According to PBE, Sr3ZrMoO7 (I4mm) (remark: doubtful) has a net magnetic moment μ of 0.11 μB/atom.
According to AM05, CrMnTe2 (P-3m1) (in the unit cell of CrFeTe2) has a net magnetic moment μ of 1.42 μB/atom.
At the PBE level, Ca2Mn3Ge2 (Pmma) shows a net magnetic moment μ of 0.00 μB/atom.
At the r²SCAN level, KCr2Ir2O8 (C2/m) shows a net magnetic moment μ of 0.25 μB/atom.
At the HSE06+D3(BJ) level, La2MoN2O2 (P-6m2) (at 10 gigapascals) shows a net magnetic moment μ of 0.22 μB/atom.
According to PBEsol, CrVO3 (R3c) ((0001) in-plane biaxial strain of -0.5%) has a net magnetic moment μ of 0.20 μB/atom.
According to r²SCAN, TiVO3 (R3c) has a net magnetic moment μ of 0.60 μB/atom.
At the AM05 level, BiVN2Br2 (Amm2) shows a net magnetic moment μ of 0.00 μB/atom.
At the SCAN level, Ba2FeNbO6 (P4/mmm) (relaxed from P4/mmm) (remark: not the ground state) shows a net magnetic moment μ of 0.47 μB/atom.
At the LAK level, Mn4AuZn3 (P4/mmm) shows a net magnetic moment μ of 1.93 μB/atom.
At the r²SCAN level, Hg2Co2OF6 (I41/amd) shows a net magnetic moment μ of 0.00 μB/atom.
At the PBEsol level, MoFeSn (P63/mmc) (biaxially strained by -3% in the (0001) plane, cell otherwise fixed) shows a net magnetic moment μ of 0.00 μB/atom.
According to r²SCAN, CrFe3Si4 (R3) has a net magnetic moment μ of 0.69 μB/atom.
According to rev-vdW-DF2, Mn2AsCl (P4mm) (remark: not the ground state) has a net magnetic moment μ of 0.71 μB/atom.
According to PBEsol, Cu2CoSiS4 (I-42m) (-0.8% biaxial strain in the (001) plane) has a net magnetic moment μ of 0.00 μB/atom.
According to LDA, CrS2 (P-3m1) has a net magnetic moment μ of 0.69 μB/atom.
According to PBE, MgMnOS (Cm) has a net magnetic moment μ of 0.00 μB/atom.
At the PBE+U level, Rb2CoP2O7 (Cc) shows a net magnetic moment μ of 0.00 μB/atom.
At the PBEsol level, MnBi (P63/mmc) (FM spin arrangement) shows a net magnetic moment μ of 1.75 μB/atom. Experiment gives MnBi (low-temperature phase, P63/mmc) a saturation moment per atom of 1.98 μB.
According to r²SCAN, Mn2S3O9 (P63/m) has a net magnetic moment μ of 0.57 μB/atom.
According to PBE+U, Eu2Co3Ga10 (P4/mbm) has a net magnetic moment μ of 0.00 μB/atom.
At the WC level, LaCrGe2 (Cmcm) shows a net magnetic moment μ of 0.86 μB/atom.
According to PBE, Nb3Co3Ge2Si (P-62m) ((10-10) in-plane biaxial strain of -2%) has a net magnetic moment μ of 0.17 μB/atom.
At the PBEsol level, Co (Fm-3m) shows a net magnetic moment μ of 1.58 μB/atom. Experiment gives it a saturation moment per atom of 1.7 μB (fcc, bulk phase value).
According to PBE+U, Ba4MnCoO6 (Cc) has a net magnetic moment μ of 0.17 μB/atom.
According to TPSS, hexagonal Laves phase NbFe2 ((0001) in-plane biaxial strain of -1.5%) (remark: doubtful) has a net magnetic moment μ of 0.15 μB/atom.
At the LDA level, LaVO3 (Pm-3m) (in the unit cell of NdVO3) (remark: doubtful) shows a net magnetic moment μ of 0.00 μB/atom.
At the PBE level, Mg2Mn2N (P4/mmm) (+1% strain applied along the [100] axis) (remark: not the ground state) shows a net magnetic moment μ of 0.90 μB/atom.
At the PBE level, Ca3TiCAs2 (P-6m2) (at 4 gigapascals) (remark: not the ground state) shows a net magnetic moment μ of 0.17 μB/atom.
At the PBE+U level, Ni2PbSn2O8 (R-3m) shows a net magnetic moment μ of 0.00 μB/atom.
According to LDA, CoRu3Si4 (Pm) has a net magnetic moment μ of 0.04 μB/atom.
At the PBE+U level, W2CoZn2O8 (C2/c) shows a net magnetic moment μ of 0.08 μB/atom.